First-principles data

The initial uptake of tricarbonyl(trimethylenemethane)ruthenium after the inhibitor (dimethylamino)trimethylsilane (100 Pa; a layer with a one-molecule gap in each cell wherever it stays, which leaves SiOCH with none) on clean Ru(0001) vs. methylated amorphous SiO$_2$ as a proxy for SiOCH, with Si-CH$_3$ and OH densities of 2.8 and 1.4 nm⁻² (under 10 Pa of precursor) was studied in transition-state theory on optB88-vdW//r²SCAN+rVV10 (no better than guessing on published processes) (remark: r2SCAN+rVV10 missed its lab check on sticking probabilities; first steps on ideal surfaces, not a film's selectivity; one patch of a glass that a learned potential made; the slab may have a lower form; this approach missed its lab check on selectivity; uptake on Ru(0001) may be too high; uptake on SiOCH may be too low), where its log10 of the ratio of the uptake rate on Ru(0001) to that on SiOCH at 150 °C equals 8.2.